At the PBEsol level, Zr₆Ti₄ZnAg (I4/mmm) shows a B0 of 105 GPa.